Simulation summary

HSE06 predicts that N on O's site next to Sr on La's site in hexagonal La2O3 (P-3m1) (charge +3, spin 1/2, on the O site with 4 La at a mean 2.39 Å, about C1 symmetry, nucleus: O with 6 La at 2.60 to 2.80 Å, 3.23 Å from the atom with the most spin) has a ¹⁷O A_iso of -1.60 MHz, a ¹⁷O dipolar hyperfine coupling T (A∥ = a_iso + 2T) of -1.56 MHz, an integrated spin magnetization in the atom's Voronoi volume of 0.009 electrons and a p-orbital spin population in the atom's PAW sphere of 0.007 electrons.

r2SCAN predicts that an In atom (neighbours O at 2.15, 2.15, 2.16, 2.26, 2.30 and 2.37 Å; nearest metal Ga at 3.04 Å; 3.56 Å from the defect) at interstitial H (charge +1; as a hydroxyl; nearest metals Ga at 2.4 Å, Ga at 2.4 Å, In at 2.8 Å, In at 2.9 Å and Ga at 3.0 Å) in non-crystalline In-Ga oxide of metal composition In:Ga = 1:1 (remark: such values missed their lab check, which had only other elements; a learned potential made the glass; includes a lasting rearrangement of the glass) has a nuclear quadrupole interaction constant C_Q(¹¹⁵In) of 132 MHz and an asymmetry parameter η of the electric field gradient tensor of 0.83.